Calculations on Ta2Nb2CN3 (#12) with PBEsol yield a density of states within about 0.2 eV of the Fermi level of 0.307 states/eV per atom.

With LDA, we obtain for the (0001) surface of Fe3Co2 (R-3m) (8.2 Å film) a net moment of 2.19 μB per atom.

With rSCAN, we obtain for Be3LaYAs4 (#187) a volume of 23.1 Å³ per atom.

With PBEsol+D3(BJ), we obtain for a (110)-oriented vacancy-ordered double perovskite Cs2SnCl6 surface (#225) (3.7 Å thin film) an electron affinity of 3.56 eV.

With PBEsol, we obtain for BeZnS2 (#160) a volume of 16.7 Å³ per atom.

With PW91, we obtain for Ge substituting for Si (next to 2 Ni) in Hf3Ni2Si3 (Cmcm) (16.7% Ge) a density of states within about 0.4 eV of the Fermi level of 0.469 states/eV per atom.

Calculations on Sc2GaAlN4 (#123) with PBE (remark: doubtful) yield a mean electronic relative permittivity of 10.88 and a long-wavelength refractive index (mean over directions) of 3.298.

With r²SCAN+SOC, we obtain for a (110)-oriented ordered Hf0.25Ti0.75 surface (#123) (6.4 Å thin film) (remark: doubtful: it includes the strain energy of another functional's geometry) a surface energy of 1.73 J/m².

Calculations on zirconium-site niobium in Hf3ZrMo2N6 (#146) (sublattice concentration 1/4) with r2SCAN yield a density of states within about 0.4 eV of the Fermi level of 0.392 states/eV per atom.

With PET-MAD-S 1.6 (machine-learned potential), we obtain for Sn2Si2Ge3C (Cm) (remark: doubtful: the cell and its end members may not have kept one structure) an energy of mixing from SnSiGe2 and SnSiC2 in the Imm2 structure of 162.7 meV/atom.

With MACE-MPA-0 (machine-learned potential), we obtain for Li2AgAu5 (#21) a transverse speed of sound in a polycrystal of 1.436 km/s and an elastic Debye temperature of 186.8 K.

With PBE+D3, we obtain for a (001)-oriented orthorhombic SrSnO3 surface (#62) (8.7 Å thin film) an electron affinity of 4.98 eV.

Calculations on an ultrathin sheet of GeBiSbTe4 (#160) (layer count 2) with r²SCAN+rVV10 (remark: doubtful) yield an ionization potential of 5.31 eV.

Calculations on Na3LiCu4O4 (Imm2) with HSE06+D4 yield a calculated band gap of 2.59 eV.

Calculations on a (010)-oriented TiNbO4 surface (#65) (10.2 Å thin film) with PBE yield a calculated band gap of 0.00 eV.

Calculations on the (110) surface of TaNbC2 (P4/mmm) (8.9 Å film) with r²SCAN+D3(BJ) yield a surface energy of 2.06 J/m².

With PET-MAD-S 1.6 (machine-learned potential), we obtain for a neutral selenium-on-tin antisite defect (site 4 of 4) in Sn4GeSeTe4 (#8) (30 atoms per supercell, pure elements as reference) (remark: doubtful) a defect formation energy of 1.36 eV.

Calculations on the (11-20) surface of YInTeSe (R3m) (4.2 Å film) with HSE06 yield an ionization potential of 5.34 eV.

Calculations on a thin (100)-oriented layer of Al2O3 (about 12 Å thick, with gallium in place of the outermost aluminum) with HSE06@PBE yield a calculated smallest direct gap of 5.401 eV.

With PET-OMat-S (machine-learned potential), we obtain for RuAuGe2 (Pmn21) a volume of 16.9 Å³ per atom.

With LDA, we obtain for an ultrathin sheet of ordered GaTe0.5Se0.5 (#160) (layer count 2) (remark: doubtful) an electron affinity of 4.07 eV.

With r2SCAN, we obtain for a (110)-oriented B1 CaSe surface (6.2 Å thin film) an ionization potential of 4.15 eV.

With SCAN, we obtain for Si3CGe2 (P3m1) a density of states within about 0.4 eV of the Fermi level of 0.111 states/eV per atom.

With PBEsol, we obtain for the (001) surface of Ta2TiC3 (I4/mmm) (13.2 Å film) a surface energy of 1.61 J/m².